DFT (r2SCAN) predicts that a Ge(Ga) center in LiPdGaCl₆ [#163] (on 1 of 4 sublattice sites) has an electronic density of states near the Fermi level (within about 0.4 eV) of 0.455 states/eV per atom.